Computed values

Compound; Space group; Method; Result
K₂CeCu₂Se₄; C2/m; r2SCAN+rVV10; "EFG Vzz (K) -0.76 ×10²¹ V/m²; η of the EFG at K 0.18; size of the K NMR quadrupolar coupling CQ 1.11 MHz; highest K NQR frequency 0.559 MHz; EFG Vzz (Cu) 1.18 ×10²¹ V/m²; η of the EFG at Cu 0.87"
Y₄Pd₁₅Sn; P4/mmm; r2SCAN; "plasma frequency 3.42 eV; Fermi velocity vF (rms) 5.62 ×10⁵ m/s; figure of merit ρ0λ 25.1 ×10⁻¹⁶ Ω m²; min. plasma freq. 2.66 eV; ħω_p (max) 3.74 eV; ρ × λ (best axis) 21.2 ×10⁻¹⁶ Ω m²"
CaCeAg₂Br₈; P2/m; r2SCAN+rVV10; VB1–VB2 splitting 0.19 eV
Ac₃AgSiS₇; P6₃; r2SCAN; "closest Si–S contact distance 2.11 Å; closest Ag–S contact distance 2.48 Å; closest Ac–S contact distance 3.02 Å"
Y₅ScAl₆; Immm; r2SCAN; bulk modulus B 68 GPa
Mg₂Sn₂As₃P; C2; r2SCAN+rVV10 shifted to the HSE06 gap; "real part of the refractive index for E ∥ b at 589 nm 3.59; refractive index n for 589 nm light polarised at 13° to the c axis 3.60; 589 nm refractive index along an indicatrix axis inclined at 14° to a 3.67"
Li7Cu2N3; R-3m; r2SCAN shifted to the HSE06 gap; "static refractive index n(0) 2.51; electronic dielectric constant 6.32; real refractive index (589 nm) 2.93; birefringence Δn at long wavelengths 0.635; double refraction for 589 nm light 1.085; direct absorption onset at α = 1 μm⁻¹ 1.77 eV"
BaCu₂Sb₂; I4/mmm; r2SCAN; "plasma frequency 3.70 eV; Fermi velocity vF (rms) 7.34 ×10⁵ m/s; figure of merit ρ0λ 29.4 ×10⁻¹⁶ Ω m²; min. plasma freq. 1.61 eV; ħω_p (max) 4.39 eV; ρ × λ (best axis) 21.6 ×10⁻¹⁶ Ω m²"